rev-vdW-DF2 gives the elementary step Ni(CH₂CHCH₂)₂* → Ni(CH₂CHCH₂)(CH₂CHCH)* + H* on the Si-terminated (111) surface of NiSi₂ at a preadsorbed Si coverage of 15.6 nm⁻² (periodic surface cell of 1.15 square nanometres) (remark: this method missed its lab check on clean surfaces' barriers; the surface itself rearranges; the layer rearranges into a higher form than its reference, and a lower one may exist) an activation energy (Ea) relative to the adsorbed reactant state of 1.22 eV, an apparent activation energy relative to the gas-phase reactant of -0.75 eV and a change in apparent activation energy relative to the clean surface, both measured from the gas phase of 0.80 eV.

r2SCAN+rVV10//rev-vdW-DF2 gives the reaction Rh(cod)(Cp)* → Rh(cod)* + (Cp)* on Rh(100) (cod: 1,5-cyclooctadiene) (remark: the same calculation in rev-vdW-DF2 missed its lab check; the path may rise further; only an estimate, as no saddle converged) an activation energy (Ea) relative to the adsorbed reactant state of 0.73 eV and an apparent activation energy relative to the gas-phase reactant of -1.68 eV.

optB88-vdW//rev-vdW-DF2 gives Si₃H₈* → SiH₃SiH₂* + SiH₃* on Si-terminated CoSi₂(111) with 1.8 PF₃ nm⁻² preadsorbed (periodic surface cell of 1.12 square nanometres) (remark: the same calculation in rev-vdW-DF2 missed its lab check on clean surfaces' barriers) an activation energy (Ea) relative to the adsorbed reactant state of 0.96 eV, an apparent activation energy relative to the gas-phase reactant of 0.20 eV and a change in apparent activation energy relative to the clean surface, both measured from the gas phase of -0.05 eV.

RPBE//rev-vdW-DF2 predicts that CH₃OH* → CH₃* + OH* on ruthenium(10-15) with a preadsorbed acac layer of 1.8 acac per nm² (1.69 nm² cell, acac: acetylacetonate) (remark: the barrier may be too high, as the path starts above the reactants' lowest state) has an activation energy (Ea) relative to the adsorbed reactant state of 1.91 eV, a reverse reaction barrier with respect to separately adsorbed products of 2.76 eV and an apparent activation energy relative to the gas-phase reactant of 1.39 eV.

rev-vdW-DF2 gives the AlI* → Al* + I* step on Al/Rh-terminated RhAl(110) carrying a preadsorbed phosphorus density of 7.9 per nm² (periodic surface cell of 1.01 square nanometres) (remark: this method missed its lab check on clean surfaces' barriers; the surface itself rearranges; the layer rearranges into a lower form than its reference; the layer has a lower arrangement that the search missed; counts from the reactant's rearranged layer; the search may have missed a lower arrangement of the layer) an activation energy (Ea) relative to the adsorbed reactant state of 1.40 eV.

RPBE//rev-vdW-DF2 predicts that acac* → CH₃C(O)CHC(CH₂)O* + H* on the Ir(100) surface (acac: acetylacetonate) has an activation energy (Ea) relative to the adsorbed reactant state of 0.88 eV.

RPBE//rev-vdW-DF2 predicts that the reaction Hf(CpH)(NH2)Cl* → Hf(NH2)Cl* + CpH* on Hf/N-terminated HfN(100) (remark: the barrier may be too low, as DFT didn't follow the whole path) has an activation energy (Ea) relative to the adsorbed reactant state of 1.65 eV.

optB88-vdW//rev-vdW-DF2 gives the reaction TaCp2N* → TaCp2* + N* on N-terminated ε-TaN(10-11) (remark: the same calculation in rev-vdW-DF2 missed its lab check; an adsorbate's ring lies on the surface, and has nearly left its metal; the saddle has no imaginary mode on a rigid slab; the barrier may be far too high, as the path may not begin at the reactant's lowest pose) an activation energy (Ea) relative to the adsorbed reactant state of 1.58 eV.